First-principles data

H2O/2OH defect from one additional water molecule in a-InGaZnO4 (270 K/ps quench), at a site beside a void where it rests at charge 0 as two hydroxyls, with O bonded to Zn at 2.12 Å, In at 2.20 Å, In at 2.26 Å, and O bonded to Zn at 1.92 Å, In at 2.10 Å / HISS (remark: a learned potential made the glass; not checked against measurements, and a related check on crystals missed; one site in one model; includes a lasting rearrangement of the glass) / energy as two hydroxyls less that as the whole molecule: -1.21 eV
single water molecule incorporated molecularly or as two hydroxyl groups in amorphous indium gallium zinc oxide (In:Ga:Zn = 1:3:6), at a site beside a void where it rests at charge 0 as two hydroxyls, with O bonded to Zn at 2.02 Å, Zn at 2.12 Å, In at 2.28 Å, and O bonded to Zn at 1.97 Å, Ga at 1.99 Å / r²SCAN (remark: a learned potential made the glass; not checked against measurements, and a related check on crystals missed; one site in one model) / energy as two hydroxyls less that as the whole molecule: -0.41 eV
single water molecule incorporated molecularly or as two hydroxyl groups in amorphous indium gallium zinc oxide (In:Ga:Zn = 4:2:3), mean over sites beside voids / HSE06 (relaxed in HSE06) (remark: a learned potential made the glass; not checked against measurements, and a related check on crystals missed) / energy as two hydroxyls less that as the whole molecule: -0.57 eV
one added water molecule (whole or as two hydroxyls) in amorphous Ga-Zn oxide (Ga:Zn = 1:5), at a site beside a void where it rests at charge 0 as two hydroxyls, with O bonded to Zn at 1.94 Å, Zn at 2.01 Å, Zn at 2.36 Å, and O bonded to Zn at 2.12 Å, Zn at 2.13 Å, Zn at 2.14 Å / HISS (remark: a learned potential made the glass; not checked against measurements, and a related check on crystals missed; one site in one model) / energy as two hydroxyls less that as the whole molecule: -0.74 eV
single water molecule incorporated molecularly or as two hydroxyl groups in amorphous indium gallium zinc oxide (In:Ga:Zn = 5:1:6), at a site beside a void where it rests at charge 0 as a whole molecule, with O bonded to Zn at 2.05 Å, Zn at 2.29 Å / HSE06 (remark: a learned potential made the glass; not checked against measurements, and a related check on crystals missed; one site in one model) / energy as two hydroxyls less that as the whole molecule: 0.04 eV
one added water molecule (whole or as two hydroxyls) in amorphous In-Zn oxide (In:Zn = 1:2), at a site beside a void where it rests at charge 0 as two hydroxyls, with O bonded to Zn at 1.96 Å, Zn at 1.99 Å, In at 2.21 Å, and O bonded to Zn at 1.95 Å, Zn at 2.11 Å / HSE06 (remark: a learned potential made the glass; not checked against measurements, and a related check on crystals missed; one site in one model) / energy as two hydroxyls less that as the whole molecule: -0.13 eV
one added water molecule (whole or as two hydroxyls) in amorphous In-Ga oxide (In:Ga = 1:2), at a site beside a void where it rests at charge 0 as two hydroxyls, with O bonded to Ga at 1.92 Å, Ga at 2.12 Å, In at 2.48 Å, and O bonded to Ga at 1.98 Å, Ga at 1.98 Å / HSE06 (relaxed in HSE06) (remark: a learned potential made the glass; not checked against measurements, and a related check on crystals missed; one site in one model) / energy as two hydroxyls less that as the whole molecule: -1.14 eV
single water molecule incorporated molecularly or as two hydroxyl groups in amorphous indium gallium zinc oxide (In:Ga:Zn = 3:1:1), at a site beside a void where it rests at charge 0 as two hydroxyls, with O bonded to Zn at 2.04 Å, Zn at 2.08 Å, Zn at 2.12 Å, and O bonded to Ga at 2.10 Å, In at 2.12 Å, Zn at 2.12 Å / HISS (remark: a learned potential made the glass; not checked against measurements, and a related check on crystals missed; one site in one model) / energy as two hydroxyls less that as the whole molecule: -0.51 eV
one added water molecule (whole or as two hydroxyls) in amorphous In-Ga oxide (In:Ga = 3:1), at a site beside a void where it rests at charge 0 as two hydroxyls, with O bonded to In at 2.15 Å, In at 2.24 Å, In at 2.39 Å, and O bonded to In at 2.24 Å, In at 2.27 Å / r²SCAN (remark: a learned potential made the glass; not checked against measurements, and a related check on crystals missed; one site in one model) / energy as two hydroxyls less that as the whole molecule: -0.41 eV
a-In2O3 + 1 H2O (incorporated molecularly or as 2 OH), at a site beside a void where it rests at charge 0 as two hydroxyls, with O bonded to In at 2.19 Å, In at 2.20 Å, In at 2.62 Å, and O bonded to In at 2.21 Å, In at 2.23 Å / r²SCAN (remark: a learned potential made the glass; not checked against measurements, and a related check on crystals missed; one site in one model) / energy as two hydroxyls less that as the whole molecule: -0.50 eV
one added water molecule (whole or as two hydroxyls) in amorphous In-Zn oxide (In:Zn = 1:3), at a site beside a void where it rests at charge 0 as two hydroxyls, with O bonded to Zn at 2.00 Å, Zn at 2.20 Å, In at 2.30 Å, and O bonded to Zn at 2.04 Å, Zn at 2.15 Å, Zn at 2.19 Å / DD-PBE0 (remark: a learned potential made the glass; not checked against measurements, and a related check on crystals missed; one site in one model; includes a lasting rearrangement of the glass) / energy as two hydroxyls less that as the whole molecule: -0.09 eV
one added water molecule (whole or as two hydroxyls) in amorphous In-Ga-Zn oxide (In:Ga:Zn = 1:3:2), at a site beside a void where it rests at charge 0 as two hydroxyls, with O bonded to Ga at 1.86 Å, Zn at 1.94 Å, and O bonded to Ga at 1.87 Å / r²SCAN (remark: a learned potential made the glass; not checked against measurements, and a related check on crystals missed; one site in one model) / energy as two hydroxyls less that as the whole molecule: -0.60 eV